Computed values

Q: What does r²SCAN+rVV10 give for Ba4SiI4 (C2/m)?
A: The hole effective mass along the b axis is 0.72 m₀.

Task: estimate the r²SCAN result for Pd3MgCa4 (I4/mcm).
Answer: interband ε2 averaged over 800–2500 nm 39

Q: What does r²SCAN+rVV10 give for Y8Te3Se3S (R-3m)?
A: The R at λ = 450 nm is 38 %, the R at λ = 550 nm is 46 %, the R at λ = 633 nm is 52 % and the R at λ = 650 nm is 52 %.

Task: estimate the r²SCAN result for MnVSi4 (C2/m).
Answer: unscreened Drude ħω_p 3.04 eV, minimum unscreened plasma energy over polarizations 2.55 eV, lowest-energy plasmon 21.44 eV, percentage of solar radiation absorbed by an opaque slab 55 %, visible light transmission (VLT) through a 10 nm film 25 % and spectral width of the indefinite-permittivity range 0.00 eV

Task: estimate the r²SCAN result for NbTaMgO6 (P2_12_12).
Answer: elastic stiffness constant C11 284 GPa, elastic stiffness constant C12 119 GPa, elastic stiffness constant C13 85.3 GPa, elastic stiffness constant C22 239 GPa, elastic stiffness constant C23 111 GPa and elastic stiffness constant C33 227 GPa

Q: What does r²SCAN give for Al5Zn2Sc4 (P2/m)?
A: The mean Bader effective charge QB of Sc is 1.38 e, the mean Bader effective charge QB of Zn is -1.18 e and the mean Bader effective charge QB of Al is -0.63 e.

Task: estimate the r²SCAN+U result for MoVFeO7 (P-1).
Answer: mean Fe spin moment together with the spin it induces in its surroundings 5 μ_B

Task: estimate the r²SCAN+rVV10 result for Nb3PoCl7 (P6_3mc).
Answer: formation enthalpy -1.48 eV/atom